With GGA-PBEsol, we obtain for a neutral carbon-site vacancy (v_C) (next to 4 Ta and 2 V) in VTaC2 [#123] (periodic cell with 32 atoms) a density of states within about 0.4 eV of the Fermi level of 0.528 states/eV per atom. Calculations on nitrogen replacing oxygen (NO) (site 1 of 3) in WIr3O8 [#65] (1 out of 16) with r2SCAN+rVV10 yield a density of states within about 0.4 eV of the Fermi level of 0.369 states/eV per atom. With PW91, we obtain for Li3FeCo2O6 [#12] a density of states within about 0.4 eV of the Fermi level of 0.236 states/eV per atom, a spin polarisation near the Fermi level of -29.40 % and a largest spin moment on one atom of 3.923 μB. With LDA+SOC, we obtain for TaVWN3 [#174] a density of states within about 0.4 eV of the Fermi level of 0.571 states/eV per atom. Calculations on sodium replacing hafnium (NaHf) (site 2 of 2) in Hf3NbN4 [#12] (Na doping level: 8.33%) with GGA-PBEsol yield a density of states within about 0.4 eV of the Fermi level of 0.288 states/eV per atom. With DFT-LDA, we obtain for a neutral tantalum-site vacancy (VTa) in HfTa2Ge6 [#21] (periodic cell with 36 atoms) a density of states within about 0.4 eV of the Fermi level of 0.315 states/eV per atom. Calculations on barium replacing strontium (BaSr) in SrGa2H2 [#164] (1 out of 8) with rSCAN yield a density of states within about 0.4 eV of the Fermi level of 0.047 states/eV per atom. Calculations on arsenic replacing antimony (AsSb) (4-fold site) in Ir3Ge7-type Mo3Sb7 (As doping level: 3.57%) with GGA-PBE (remark: doubtful) yield a density of states within about 0.4 eV of the Fermi level of 0.720 states/eV per atom. With r2SCAN meta-GGA, we obtain for Al2In2Sb3N [#35] a density of states within about 0.4 eV of the Fermi level of 0.293 states/eV per atom and an energy of mixing from In4Sb3N and Al4Sb3N in the P-43m structure of -15.64 meV/atom. Calculations on fluorine replacing nitrogen (FN) (next to 6 Ti) in HfTi2N3 [#164] (1 out of 12) with DFT-LDA yield a density of states within about 0.4 eV of the Fermi level of 0.407 states/eV per atom. With GGA-PBE, we obtain for PdPtNi2Ge2Si2 [#6] a density of states within about 0.4 eV of the Fermi level of 0.290 states/eV per atom. With GGA-PBE, we obtain for TiSnSe4 [#74] a density of states within about 0.4 eV of the Fermi level of 0.391 states/eV per atom, a shear modulus (Hill average) of 16.72 GPa, a Young's modulus (Hill average) of 42.62 GPa, a Poisson's ratio (Hill average) of 0.275, a longitudinal speed of sound in a polycrystal of 3.259 km/s and a transverse speed of sound in a polycrystal of 1.817 km/s.